{"compound": "(101) surface of α-cristobalite SiO2 with 4.9 Q³ silanols/nm²", "system": "band of the O-H stretch of OH bonded to Si (one mode per cell) at the reacting site before the step O-MoOCl3* + H2O → O-MoOCl2(OH)* + HCl (earlier: MoOCl4 binds at O-H and loses Cl as HCl), simulation cell of 1.6 nm²", "method": "GGA-PBEsol", "mean internuclear distance r of the bonds taking part in the stretch [Å]": 0.973}